## tetragonal intermetallic Ti9Fe2Au16 [I4/mmm], closely spaced impurity pair
r2SCAN results
remark: doubtful
minimum distance between the two iron atoms: 2.832 Å

## hexagonal intermetallic Zr3Co2PtAl3 [P-62m]
MACE-MPA-0 (machine-learned potential) results
formation energy from the elements: -0.70 eV/atom

## Cd3Zn3S4Se2 [P1]
r2SCAN results
lattice parameter a: 5.679 Å
lattice parameter b: 7.046 Å
c-axis lattice parameter: 8.117 Å

## antifluorite Mg2Ge [Fm-3m]
HSE06 results
calculated Eg^dir: 1.790 eV
experiment: smallest direct gap 1.64 eV (antifluorite, E0 transition at k = 0, tentative assignment, electroreflectance)

## orthorhombic intermetallic V3Mo [Cmcm], (010) slab, thickness t = 8.4 Å
PBEsol results
surface formation energy: 2.79 J m⁻²

## zircon-type ScVO4 [I4_1/amd], Ta incorporated on the Sc sublattice, 1 out of 6
PBEsol results
remark: doubtful: the moment doesn't fit the electron count, so bands are partly filled on this k-mesh
net spin magnetization integrated over the cell: 1.185 μ_B
largest local spin magnetic moment μ_spin: 0.285 μ_B

## orthorhombic titanium vanadium silicide TiV2Si6 [C222], (001) slab, thickness t = 12.8 Å
r2SCAN results
vacuum work function: 4.23 eV

## Y6ZnTe3S2 [C2/m], P substituting for S, 1 in 6
BEEF-vdW results
remark: doubtful: it includes the strain energy of another functional's geometry
energy of substitution: 0.58 eV

## trigonal Sn2Ge13Si [P3m1], neutral Sn antisite on the Ge site (site 9 of 13), 48 atoms per supercell, pure elements as reference
r2SCAN results
defect formation energy: 0.17 eV

## monoclinic In3Ga5Se4S4 [Pm], 2D slab, 1 layer thick
HSE06+D3(BJ) results
remark: doubtful: it includes the strain energy of another functional's geometry
formation energy from the elements: -0.62 eV/atom

## monoclinic hafnium gallium carbide Hf5Ga2C3 [C2/m], B incorporated on the C sublattice (site 2 of 2), 1 out of 9
HSE06 results
energy of substitution: 1.32 eV

## rhombohedral sodium lithium gold carbide Na2LiAu3C6 [R32]
PBEsol results
remark: doubtful
c-axis lattice parameter: 15.48 Å